First-principles data

We ran DFT-HSE06 on two H at a single O vacancy site in amorphous In Ga Zn oxide with In, Ga and Zn in the atomic ratio 10:1:1 (site-averaged value) (remark: a learned potential made the glass; not checked against measurements; in r2SCAN it would probably ionise first at some sites; a larger cell would probably lower r2SCAN's barrier at most sites) and found that its lowest single-hop barrier (charge 0, from two H on metals to one H on metal and a hydroxyl) is 1.46 eV.

We ran DFT-HSE06 on oxygen vacancy occupied by one hydrogen atom in amorphous InGaZnO4 (quench rate 3 K/ps) (mean over 3 sites with 1 In + 1 Ga + 1 Zn around the site) (remark: a learned potential made the glass; not checked against measurements; in r2SCAN it would probably ionise first at some sites) and found that its lowest single-hop barrier (charge +1, from H on metal to a hydroxyl) is 1.19 eV.

We ran DFT-HSE06 on O vacancy in amorphous In–Ga–Zn–O with a cation ratio In:Ga:Zn of 4:1:1 (averaged over 4 sites with 3 In and 1 Ga around the O site) (remark: a learned potential made the glass; not checked against measurements) and found that its lowest single-hop barrier (charge +2, the vacancy moves) is 0.52 eV.

When interstitial H in amorphous In-Ga-Zn oxide (In:Ga:Zn = 1:4:1) (mean over sites) is calculated with DFT-r2SCAN (remark: a learned potential made the glass; not checked against measurements; in r2SCAN it would probably ionise first at some sites), the lowest single-hop barrier (charge -1, H moves among the metals) is 0.89 eV.

When H_O in a-InGaO (In:Ga = 1:5) (mean over the 6 sites having 1 In and 2 Ga as neighbours) is calculated with DFT-HSE06 (remark: a learned potential made the glass; not checked against measurements), the lowest single-hop barrier (charge +1, H moves among the metals) is 1.74 eV.

When oxygen vacancy in amorphous In–Zn–O (In:Zn = 2:1) (site-averaged value) is calculated with DFT-r2SCAN (remark: a learned potential made the glass; not checked against measurements), the lowest single-hop barrier (charge +2, the vacancy moves) is 0.58 eV.

We ran DFT-r2SCAN on oxygen vacancy in amorphous In–Ga–O (In:Ga = 1:1) (site-averaged value) (remark: a learned potential made the glass; not checked against measurements) and found that its lowest single-hop barrier (charge +2, the vacancy moves) is 0.70 eV.

We ran DFT-r2SCAN on hydrogen interstitial (H_i) in a-In-Ga-Zn-O with In:Ga:Zn = 3:1:2 (site-averaged value) (remark: a learned potential made the glass; not checked against measurements) and found that its lowest single-hop barrier (charge +1, the proton moves to another O) is 0.68 eV.